PBE+D3(BJ) predicts that ordered In0.125Ga0.875Se0.875S0.125 (P3m1) ([1-100]–[0001] shear strain: +0.75%) has an electron effective mass of 0.12 electron masses.

rSCAN gives Al3PAs2 (Cmc2_1) (remark: doubtful) an electron effective mass of 0.31 electron masses.

DFT-PBE predicts that Sc2InBN4 (P3m1) has an electron effective mass of 0.23 electron masses.

GFN1-xTB (tight binding) gives AgCuBr2 (P3m1) (+0.5% equibiaxial strain in (0001)) an electron effective mass of 0.51 electron masses.

WC predicts that ordered PbZr0.5Ti0.5O3 (Pmm2) (+1.6% equibiaxial strain in (001)) (remark: doubtful) has an electron effective mass of 0.99 electron masses.

AM05 predicts that CsLiSO (P3m1) has an electron effective mass of 0.68 electron masses.

MS2 predicts that sodium iodide (Fm-3m) has an electron effective mass of 0.29 electron masses.

optB88-vdW gives ordered In0.75Al0.25N (Pm) (-0.75% equibiaxial strain in (100)) an electron effective mass of 0.08 electron masses.

PBEsol+D3 gives caesium hexafluorobismuthate (R-3) (remark: doubtful: the differences between the cells may be largely numerical noise or rounding) an electron effective mass of 1.15 electron masses.

PBEsol+D3(BJ) predicts that GeSi2O6 (C222) (+1.6% equibiaxial strain in (010), other strain components zero) has an electron effective mass of 0.56 electron masses.

DFT-PBEsol gives Ga7BP8 (Pm) an electron effective mass of 0.26 electron masses.

DFT-r2SCAN predicts that scandium orthotantalate (Cmc2_1) (remark: doubtful) has an electron effective mass of 2.11 electron masses.

r2SCAN+D3(BJ) predicts that K2CuBiCl6 (Fm-3m) has an electron effective mass of 0.39 electron masses.

rev-vdW-DF2 gives ordered W0.25Mo0.75S0.75Te1.25 (Pm) (remark: doubtful) an electron effective mass of 0.61 electron masses.

PBE+D3(BJ) gives SnSi5C6 (R3) (-0.8% equibiaxial strain in (0001)) an electron effective mass of 0.36 electron masses.

DFT (LDA) gives cesium magnesium triiodide (P6_3/mmc) (lattice parameters set to CsMnI3 values) an electron effective mass of 0.54 electron masses.

DFT-PBE predicts that wurtzite gallium monophosphide (P6_3mc) (uniaxially strained by +1.6% along [11-20]) has an electron effective mass of 0.17 electron masses. In experiments on GaP (F-43m), the electron mass is 0.25 m_e (n-type, cyclotron mass, B along [100], pulsed-field cyclotron resonance).

mBJ predicts that ordered SrMo0.5W0.5O4 (I-4) (remark: doubtful) has an electron effective mass of 6.29 electron masses.

DFT-PBE predicts that ordered Ge0.5Si0.5O2 (Pmn2_1) has an electron effective mass of 0.36 electron masses.

DFT-PBE gives Sr2TeO5 (C2/c) an electron effective mass of 0.46 electron masses.

DFT-PBE predicts that ordered Mg0.25Cd0.25Zn0.5O (Cm) (+2% equibiaxial strain in (001)) has an electron effective mass of 0.16 electron masses.

DFT-PBE gives GeSi2N4 (R3m) an electron effective mass of 0.38 electron masses.

SCAN gives theta-aluminum(III) oxide (C2/m) (-0.8% equibiaxial strain in (001)) an electron effective mass of 0.39 electron masses.

r2SCAN+D4 gives ordered In0.75Ga0.25Se (P3m1) an electron effective mass of 0.11 electron masses.